Calculated properties

Within HSE06 on r²SCAN geometries, an In atom (with a share of the trapped electrons; neighbours O at 2.20, 2.22, 2.23 and 2.48 Å; nearest metal Ga at 2.67 Å; 2.86 Å from the defect) at interstitial H (charge -1; as a hydroxyl; nearest metals In at 2.5 Å, In at 2.5 Å, Zn at 2.9 Å, In at 2.9 Å and Zn at 3.0 Å) in amorphous 2:1:3 indium-gallium-zinc oxide (remark: such values missed their lab check, which had only other elements; a learned potential made the glass; metals trap two of the electrons, and in HSE06 such forms are almost never as stable as charge +1; includes a lasting rearrangement of the glass) is found to have a C_Q(¹¹⁵In) of 292 MHz and a quadrupole asymmetry parameter η of 0.30.
Within HSE06 on r²SCAN geometries, an In atom (bonded to 6 O; 3.95 Å from the defect) at an O vacancy holding two H (charge 0; as two H on metals; the missing O was bonded to 1 In, 2 Ga and 1 Zn; nearest metals Ga at 1.7 Å, Zn at 1.8 Å, In at 2.2 Å, Ga at 3.1 Å and In at 3.7 Å) in amorphous 2:1:1 indium-gallium-zinc oxide (remark: such values missed their lab check, which had only other elements; a learned potential made the glass) is found to have a C_Q(¹¹⁵In) of 134 MHz.
An In atom (with a share of the trapped electrons; neighbours O at 2.09, 2.12, 2.19 and 2.22 Å; nearest metal In at 2.87 Å; 4.29 Å from the defect) at interstitial H (charge -1; as a hydroxyl; nearest metals Zn at 2.5 Å, In at 2.8 Å, In at 3.0 Å, In at 3.1 Å and Zn at 3.2 Å) in amorphous 2:1:2 indium-gallium-zinc oxide was studied in r2SCAN meta-GGA (remark: such values missed their lab check, which had only other elements; a learned potential made the glass; metals trap two of the electrons, and in HSE06 such forms are almost never as stable as charge +1), where its C_Q(¹¹⁵In) equals 118 MHz and its quadrupole asymmetry parameter η equals 0.16.
An In atom (neighbours O at 2.13, 2.16, 2.18, 2.21 and 2.61 Å; H at 1.81 Å; nearest metal In at 3.24 Å; 1.81 Å from the defect) at interstitial H (charge -1; as H on metal; nearest metals In at 1.8 Å, In at 1.9 Å, In at 3.0 Å, In at 3.4 Å and Zn at 3.7 Å) in amorphous In-Zn mixed oxide with a molar In-to-Zn ratio of 2:1 was studied in r2SCAN meta-GGA (remark: such values missed their lab check, which had only other elements; a learned potential made the glass; usually not the lowest form at this charge; includes a lasting rearrangement of the glass), where its C_Q(¹¹⁵In) equals 210 MHz and its quadrupole asymmetry parameter η equals 0.85.
An In atom (bonded to 5 O; to 6 O without the defect; 3.01 Å from the defect) at an O vacancy holding one H (charge +1; as H on metal; the missing O was bonded to 2 In and 2 Zn; nearest metals In at 1.9 Å, Zn at 2.0 Å, Zn at 2.2 Å, In at 3.0 Å and Ga at 3.0 Å) in amorphous 1:1:4 indium-gallium-zinc oxide was studied in HSE06 on r²SCAN geometries (remark: such values missed their lab check, which had only other elements; a learned potential made the glass), where its C_Q(¹¹⁵In) equals 227 MHz.
Within r2SCAN meta-GGA, an In atom (bonded to 5 O; 3.19 Å from the defect) at an O vacancy holding one H (charge -1; as H on metal; the missing O was bonded to 3 In and 1 Zn; nearest metals In at 2.0 Å, In at 2.0 Å, Zn at 2.3 Å, In at 2.5 Å and In at 3.7 Å) in amorphous 5:1:3 indium-gallium-zinc oxide (remark: such values missed their lab check, which had only other elements; a learned potential made the glass; it may ionize in a larger cell; metals trap two of the electrons, and in HSE06 such forms are almost never as stable as charge +1) is found to have a C_Q(¹¹⁵In) of 246 MHz and a quadrupole asymmetry parameter η of 0.68.
An In atom (bonded to 6 O; 3.97 Å from the defect) at an O vacancy holding one H (charge +1; as H on metal; the missing O was bonded to 3 In and 1 Zn; nearest metals In at 2.1 Å, In at 2.2 Å, In at 2.6 Å, Zn at 3.3 Å and In at 3.4 Å) in amorphous In-Zn oxide (In:Zn = 5:1) was studied in HSE06 on r²SCAN geometries (remark: such values missed their lab check, which had only other elements; a learned potential made the glass), where its C_Q(¹¹⁵In) equals -324 MHz.
An In atom (bonded to 5 O and 1 H; to 6 O without the defect; 2.36 Å from the defect) at an O vacancy holding one H (charge +1; as H on metal; the missing O was bonded to 3 In and 1 Ga; nearest metals In at 2.0 Å, In at 2.4 Å, Ga at 2.5 Å, In at 2.6 Å and In at 2.8 Å) in amorphous In-Ga oxide (In:Ga = 3:1) was studied in HSE06 on r²SCAN geometries (remark: such values missed their lab check, which had only other elements; a learned potential made the glass; includes a lasting rearrangement of the glass), where its C_Q(¹¹⁵In) equals 260 MHz.
An In atom (neighbours O at 2.14, 2.20, 2.20, 2.34 and 2.41 Å; H at 1.79 Å; nearest metal In at 3.18 Å; 1.79 Å from the defect) at an O vacancy holding two H (charge 0; as two H on metals; the missing O was bonded to 3 In; nearest metals In at 2.2 Å, In at 2.3 Å, In at 2.4 Å, In at 3.2 Å and In at 3.2 Å) in am-In2O3 was studied in HSE06 on r²SCAN geometries (remark: such values missed their lab check, which had only other elements; a learned potential made the glass), where its C_Q(¹¹⁵In) equals -376 MHz and its quadrupole asymmetry parameter η equals 0.85.
Within r2SCAN meta-GGA, an In atom (bonded to 5 O at 2.06 to 2.21 Å) in amorphous In-Ga mixed oxide with a molar In-to-Ga ratio of 1:5 (defect-free, melt-quenched sample 5) (remark: such values missed their lab check, which had only other elements; a learned potential made the glass) is found to have a C_Q(¹¹⁵In) of -223 MHz and a quadrupole asymmetry parameter η of 0.65.
An In atom (bonded to 6 O at 2.11 to 2.32 Å) in amorphous 4:1:1 indium-gallium-zinc oxide (defect-free, melt-quenched sample 7) was studied in HSE06 on r²SCAN geometries (remark: such values missed their lab check, which had only other elements; a learned potential made the glass), where its C_Q(¹¹⁵In) equals 147 MHz.
An In atom (bonded to 6 O; to 5 O without the defect; 3.46 Å from the defect) at an O vacancy (charge 0; the missing O was bonded to 1 In and 2 Ga; nearest metals In at 1.3 Å, Ga at 1.6 Å, In at 3.5 Å, Ga at 3.5 Å and Ga at 3.5 Å) in amorphous In-Ga mixed oxide with a molar In-to-Ga ratio of 1:1 was studied in LAK on r²SCAN geometries (remark: such values missed their lab check, which had only other elements; a learned potential made the glass; includes a lasting rearrangement of the glass), where its C_Q(¹¹⁵In) equals 254 MHz.
Within LAK on r²SCAN geometries, an In atom (bonded to 5 O; 3.86 Å from the defect) at an O vacancy holding two H (charge 0; as two H on metals; the missing O was bonded to 2 Ga and 1 Zn; nearest metals Ga at 1.6 Å, Ga at 2.1 Å, Zn at 2.1 Å, Ga at 3.2 Å and In at 3.5 Å) in amorphous 10:1:1 indium-gallium-zinc oxide (remark: such values missed their lab check, which had only other elements; a learned potential made the glass; includes a lasting rearrangement of the glass) is found to have a C_Q(¹¹⁵In) of -230 MHz.
Within r2SCAN meta-GGA, an In atom (bonded to 5 O; to 6 O without the defect; 3.72 Å from the defect) at an O vacancy holding one H (charge +1; as H on metal; the missing O was bonded to 1 In, 2 Ga and 1 Zn; nearest metals Ga at 1.8 Å, Zn at 2.2 Å, In at 2.4 Å, Ga at 3.1 Å and Zn at 3.5 Å) in amorphous 2:3:1 indium-gallium-zinc oxide (remark: such values missed their lab check, which had only other elements; a learned potential made the glass; includes a lasting rearrangement of the glass) is found to have a C_Q(¹¹⁵In) of 145 MHz and a quadrupole asymmetry parameter η of 0.18.
Within HSE06 on r²SCAN geometries, an In atom (bonded to 6 O at 2.08 to 2.47 Å) in amorphous In-Ga oxide (In:Ga = 2:1) (defect-free, quenched sample 4) (remark: such values missed their lab check, which had only other elements; a learned potential made the glass; the sign means little, as η is near 1) is found to have a C_Q(¹¹⁵In) of 290 MHz.
An In atom (bonded to 5 O and 1 H; to 5 O without the defect; 1.87 Å from the defect) at interstitial H (charge -1; as H on metal; nearest metals Zn at 1.7 Å, In at 1.9 Å, Zn at 2.2 Å, Zn at 3.3 Å and Zn at 3.3 Å) in amorphous 5:1:6 indium-gallium-zinc oxide was studied in LAK on r²SCAN geometries (remark: such values missed their lab check, which had only other elements; a learned potential made the glass; usually not the lowest form at this charge), where its C_Q(¹¹⁵In) equals 265 MHz.